second transition structure along the aqueous pathway for H$_3$O⁺-assisted Hf–O scission by HF in HfO$_2$ modeled as a Hf(OH)$_3$-OHf(OH)$_3$ cluster, 3 further explicit waters, etchant at 1 mol/L, its parts already together, a path on which the metal first binds the new group; at this point: Hf-O breaks
functional: ωB97M-V/SMD//B3LYP-D4
Hf-O Wiberg bond order (bond to the leaving group): 0.05
intrinsic atomic orbital charge on the central Hf: 1.86 e
intrinsic atomic orbital charge on the leaving O: -0.83 e

intermediate formed during Cl⁻-induced Hf–O scission of the HfO$_2$ model cluster Hf(OH)$_3$-OHf(OH)$_3$ in water, 3 further explicit waters, etchant at 1 mol/L, a path on which the metal first binds the new group; at this point: with the bond whole and a new group other than water on the metal
functional: ωB97M-V/SMD//B3LYP-D4
Hf-O Wiberg bond order (bond to the leaving group): 0.47
intrinsic atomic orbital charge on the central Hf: 1.61 e
intrinsic atomic orbital charge on the leaving O: -0.82 e
Hf-Cl Wiberg bond order (new bond): 0.59